RbLi₂ScSb₂ [P-3m1, trigonal]
functional: HSE06
formation enthalpy: -0.8 eV/atom

Ca₂AsCl [P4/mmm, tetragonal]
functional: HSE06
theoretical VBM–CBM gap: 0.9 eV

Ag3Cd2BiO6 [C2/m]
functional: PBEsol
min. optical phonon freq. at Γ (imag. as negative): 31.53 cm^-1

CsAuZnTe2 [Cmme]
functional: r²SCAN+D4
remark: doubtful
CBM effective mass: 0.30 m_e

HfV₂C₂ [Immm, orthorhombic]
functional: MS-B86bl
cell volume per atom: 12 Å³ per atom

ZrIr2In [P4/mmm]
functional: PBEsol
resistivity ρ at 300 K: 10 μΩ-cm

Ba₄N₂BrI [R-3m, rhombohedral]
functional: PET-MAD-S 1.6 (machine-learned potential)
compression modulus: 39 GPa

LiAuH₂ [R-3m, rhombohedral], -1.5% [0001] uniaxial strain
functional: PBEsol on HSE06 bands with spin–orbit coupling
remark: doubtful
one-third of the trace of the hole mobility tensor at 300 K: 564.0 cm²/Vs
μh along the stress axis at 300 K: 119.0 cm²/Vs
300 K mobility of holes averaged over directions perpendicular to the stress: 786.5 cm²/Vs

La₄Sc [R-3m, rhombohedral]
functional: r²SCAN
a: 3.661 Å
unit-cell edge length c: 44.31 Å
ρ: 5.817 g/cm³
average nearest-neighbor distance ⟨dNN⟩: 3.527 Å
shortest La–neighbor distance in the first coordination shell: 3.437 Å
first-shell La bond distance (max.): 3.775 Å

Mg₂CdHgSe₄ [I-42m, tetragonal]
functional: PBEsol
mh* (harmonic average over directions): 0.261 m_e
shear modulus (VRH average): 14.67 GPa
VRH-averaged elastic modulus E: 40.02 GPa
elastic stiffness coefficient c11: 61.77 GPa
elastic stiffness coefficient c12: 44.48 GPa
elastic stiffness coefficient c13: 43.26 GPa

MgRh2Ga [Fm-3m]
functional: vdW-DF-C09
DOS within ~0.2 eV of EF: 0.297 states/eV per atom
average electron speed at the Fermi level: 7.623 10⁵ m/s

GaAl₅PAs₅ [P3m1, trigonal]
functional: PET-OMAD-S (machine-learned potential)
compression modulus: 70 GPa

SrIr2B2N [I4/mmm], at 5 GPa
functional: PBEsol
theoretical VBM–CBM gap: 0.0 eV

Sn₄CdTe₅ [I4, tetragonal], in the unit cell of Sn₄GeTe₅
functional: r²SCAN
DOS within ~0.2 eV of EF: 0.105 states/eV per atom

In4NPAs2 [I-4]
functional: r²SCAN
min. optical phonon freq. at Γ (imag. as negative): 62.10 cm^-1

NaBa₂CsCl₆ [R3, rhombohedral]
functional: r²SCAN
remark: doubtful
mh* (harmonic average over directions): 5.081 m_e

AuAg₂Sn [P4/mmm, tetragonal]
functional: PET-OMat-S (machine-learned potential)
cell volume per atom: 19 Å³ per atom

orthorhombic BaSi₂, +0.5% [001] uniaxial strain
functional: r²SCAN
first-shell Si bond distance (max.): 2.416 Å
mean transverse strain ε_trans: -0.148 %

Hg₂Sn₂BiAs₃ [C2, monoclinic]
functional: r²SCAN
DOS within ~0.4 eV of EF: 0.086 states/eV per atom
ΔE_mix vs. I-42d HgSnAs₂ and I-42d HgSnBi₂: 17.33 meV/atom

Föppl-structure LiO, under biaxial strain of +1% in the (11-20) plane
functional: r²SCAN
strain energy: 0.894 meV/atom
average in-plane stress (σxx + σyy)/2 (tensile > 0): 1.768 GPa

Cr₄SeS₇ [Cm, monoclinic]
functional: r²SCAN+rVV10
mh* (harmonic average over directions): 1.724 m_e
shear modulus (VRH average): 28.43 GPa
VRH-averaged elastic modulus E: 72.04 GPa
frequency of the highest optical mode at Γ in the computed cell: 514.6 cm^-1
ΔE_mix vs. P63/mmc CrS₂ and P63/mmc CrSe₂: 1.970 meV/atom
VRH Poisson's ratio: 0.267

ScPd₅P [P4/mmm, tetragonal]
functional: mBEEF
cell volume per atom: 15 Å³ per atom

Zr₃CoNi₂Al₃ [P-62m, hexagonal]
functional: BEEF-vdW
formation enthalpy: -0.6 eV/atom

BaHfN2 [I-42d]
functional: r²SCAN
remark: doubtful
CBM effective mass: 0.84 m_e

BaHBrCl [Pm, monoclinic], at p = 4 GPa
functional: LDA
cell volume per atom: 23 Å³ per atom

Hf₂ZnN [R-3m, rhombohedral], under biaxial strain of -2.4% in the (0001) plane
functional: r²SCAN
DOS within ~0.2 eV of EF: 0.372 states/eV per atom
average electron speed at the Fermi level: 4.970 10⁵ m/s
strain energy: 17.28 meV/atom
average in-plane stress (σxx + σyy)/2 (tensile > 0): -7.550 GPa

Hf2S [P63/mmc]
functional: r²SCAN
remark: without LO-TO splitting
highest-frequency Γ mode without LO–TO splitting: 317 cm^-1

ZrPt₂S₅Se [P3m1, trigonal]
functional: rVV10
elastic stiffness coefficient c33: 39.63 GPa
elastic stiffness coefficient c44: 19.33 GPa
VRH Poisson's ratio: 0.229

Mg₄Pt₃AuGa₂ [C2, monoclinic], +3% (001) biaxial strain, out-of-plane dimension fixed
functional: PBEsol
DOS within ~0.2 eV of EF: 0.320 states/eV per atom
strain energy: 23.15 meV/atom
average in-plane stress (σxx + σyy)/2 (tensile > 0): 6.499 GPa

CdB₂SiO₆ [R-3, rhombohedral]
functional: MACE-MPA-0 (machine-learned potential)
elastic stiffness coefficient c44: 46.08 GPa
VRH Poisson's ratio: 0.288
longitudinal sound velocity vl (polycrystalline): 7.659 km s⁻¹
vt (polycrystal): 4.178 km s⁻¹
θD^el: 656.3 K

AuAlS₂ [P6₃/mmc, hexagonal]
functional: PBE0
theoretical minimum direct band gap: 3.428 eV

SrLa₂SnO₆ [R-3, rhombohedral], -1.5% [11-20] uniaxial strain
functional: PBEsol
static relative permittivity: 19